First-principles data

## AuHg2AlSe4 (space group I-42m, No. 121)
PBEsol results
energy of formation: -0.3 eV/atom